r2SCAN + transition-state theory with a kT/h prefactor predicts that a regular Al-O bond near the interface of SiO2 on the polar faces of Al0.25Ga0.75N (0.1 Å into the amorphous SiO2 from interface 1, the metal face, (0001), of Al0.25Ga0.75N against SiO2, total charge 0, reaction: Al-O + H2 → Al-H + H-O) (remark: one path at one site in one model; the reactants have a lower arrangement; not checked against measurements) has a log10 of the zero-point-corrected forward rate per second (at 125 °C) of 5.8 and a log10 of the zero-point-corrected forward rate per second (at 400 °C) of 9.0.
RPBE + transition-state theory with a kT/h prefactor predicts that an O vacancy near the interface of Si4O5N2 on Si(001) (0.3 Å into the amorphous Si4O5N2 from interface 1, total charge 0, reaction: Si-Si + H2S → Si-SH + H-Si) (remark: one path at one site in one model; not checked against measurements) has a log10 of the zero-point-corrected forward rate per second (at 125 °C) of -14.4, a log10 of the zero-point-corrected forward rate per second (at 400 °C) of -3.0, a log10 of the zero-point-corrected reverse rate per second (at 125 °C) of -9.2 and a log10 of the zero-point-corrected reverse rate per second (at 400 °C) of 0.1.
r2SCAN + transition-state theory with a kT/h prefactor predicts that Ge dangling-bond defect of the Ge_2O≡Ge type near the interface of SiO2 on Ge(001) (0.6 Å into the Ge from interface 1, total charge +1, reaction: Ge-H → bare Ge + H in a nearby bond) (remark: one path at one site in one model; a carrier stays in the bands, so the reacting atoms have another charge; not checked against measurements) has a log10 of the zero-point-corrected forward rate per second (at 125 °C) of -8.9, a log10 of the zero-point-corrected forward rate per second (at 400 °C) of 0.2, a log10 of the zero-point-corrected reverse rate per second (at 125 °C) of 6.4 and a log10 of the zero-point-corrected reverse rate per second (at 400 °C) of 9.3.
HSE06 + transition-state theory with a kT/h prefactor predicts that an N DB with three Ga back bonds near the Al2O3/(0001) Al0.25Ga0.75N interface (1.0 Å into the Al0.25Ga0.75N from interface 2, the N face, (000-1), of Al0.25Ga0.75N against Al2O3, total charge 0, reaction: N-H → bare N + H on a nearby anion) (remark: one path at one site in one model; not checked against measurements) has a log10 of the zero-point-corrected forward rate per second (at 125 °C) of -7.4 and a log10 of the zero-point-corrected forward rate per second (at 400 °C) of 1.1.
HISS + transition-state theory with a kT/h prefactor gives O vacancy close to the Si(001)/HfSiO4 interface (0.4 Å into the amorphous HfSiO4 from interface 1, the upper (001) face of Si against HfSiO4, total charge +2, reaction: H in the O vacancy + H on a nearby anion → the vacancy + H2) (remark: one path at one site in one model; the reactants have a lower arrangement; not checked against measurements) a log10 of the zero-point-corrected forward rate per second (at 125 °C) of 1.2 and a log10 of the zero-point-corrected forward rate per second (at 400 °C) of 6.2.
r2SCAN + transition-state theory with a kT/h prefactor gives a Ge dangling bond (backed by two Ge and one O) near the interface of Al2O3 on Ge(001) (0.3 Å into the Ge from interface 2, the lower (001) face of Ge against Al2O3, total charge 0, reaction: Ge-H → H in one of that atom's back bonds) (remark: one path at one site in one model; not checked against measurements) a log10 of the zero-point-corrected forward rate per second (at 125 °C) of 1.6 and a log10 of the zero-point-corrected forward rate per second (at 400 °C) of 6.4.
r2SCAN + transition-state theory with a kT/h prefactor predicts that an N vacancy near the interface of a Si3N4 layer on the polar faces of Al0.25Ga0.75N (1.5 Å into the amorphous Si3N4 from interface 1, the metal face, (0001), of Al0.25Ga0.75N against Si3N4, total charge +1, reaction: the N vacancy + H2 → 2 H on its cations) (remark: one path at one site in one model; the bonds that change differ from those named; not checked against measurements) has a log10 of the zero-point-corrected forward rate per second (at 125 °C) of 7.0, a log10 of the zero-point-corrected forward rate per second (at 400 °C) of 9.6, a log10 of the zero-point-corrected reverse rate per second (at 125 °C) of 1.3 and a log10 of the zero-point-corrected reverse rate per second (at 400 °C) of 6.3.
HSE06 + transition-state theory with a kT/h prefactor predicts that a regular Al-O bond near the interface of amorphous Al2O3 on amorphous Si3N4 (1.1 Å into the amorphous Al2O3 from interface 1, total charge 0, reaction: Al-O + H2 → Al-H + H-O) (remark: one path at one site in one model; not checked against measurements) has a log10 of the zero-point-corrected forward rate per second (at 125 °C) of -6.3, a log10 of the zero-point-corrected forward rate per second (at 400 °C) of 1.8, a log10 of the zero-point-corrected reverse rate per second (at 125 °C) of 7.1 and a log10 of the zero-point-corrected reverse rate per second (at 400 °C) of 9.7.
r2SCAN+rVV10 + transition-state theory with a kT/h prefactor predicts that a Ge dangling bond (backed by three Ge) near the interface of GeO2 on Ge(001) (1.5 Å into the Ge from interface 2, total charge 0, reaction: Ge-H + H′2 → Ge-H′ + HH′) (remark: one path at one site in one model; not checked against measurements) has a log10 of the zero-point-corrected forward rate per second (at 125 °C) of -10.1, a log10 of the zero-point-corrected forward rate per second (at 400 °C) of -0.4, a log10 of the zero-point-corrected reverse rate per second (at 125 °C) of -10.0 and a log10 of the zero-point-corrected reverse rate per second (at 400 °C) of -0.4.
r2SCAN+rVV10 + transition-state theory with a kT/h prefactor predicts that a Si dangling bond (backed by two Si and one Ge, a model of the Pb1 centre) near the interface of SiO2 on Si0.75Ge0.25(001) coherently strained to Si (1.0 Å into the Si0.75Ge0.25 from interface 1, total charge 0, reaction: Si-H + NH3 → Si-NH2 + H2) (remark: one path at one site in one model; the bonds that change differ from those named; an end point may not be fully relaxed; not checked against measurements) has a log10 of the zero-point-corrected forward rate per second (at 125 °C) of -10.2, a log10 of the zero-point-corrected forward rate per second (at 400 °C) of -0.5, a log10 of the zero-point-corrected reverse rate per second (at 125 °C) of -10.3 and a log10 of the zero-point-corrected reverse rate per second (at 400 °C) of -0.6.
r2SCAN + transition-state theory with a kT/h prefactor predicts that an O vacancy in the near-interface region of the SiO2/4H-SiC stack with polar interfaces, model 3 (0.6 Å into the amorphous SiO2 from interface 2, the C face, (000-1), of 4H-SiC against SiO2, total charge +1, reaction: among the atoms of Si-H-C, a step that breaks C-H and Si-H and forms C-Si and O-H) (remark: one path at one site in one model; a more direct path may be much lower; the reactants have a lower arrangement; not checked against measurements) has a log10 of the zero-point-corrected forward rate per second (at 125 °C) of 6.2 and a log10 of the zero-point-corrected forward rate per second (at 400 °C) of 9.2.
HISS + transition-state theory with a kT/h prefactor gives a Ge dangling bond (backed by two Ge and one Si) near the interface of SiO2 on relaxed Si0.25Ge0.75(001) (0.5 Å into the Si0.25Ge0.75 from interface 2, total charge 0, reaction: Ge-H + HF → Ge-F + H2) (remark: one path at one site in one model; not checked against measurements) a log10 of the zero-point-corrected forward rate per second (at 125 °C) of -8.8 and a log10 of the zero-point-corrected forward rate per second (at 400 °C) of 0.3.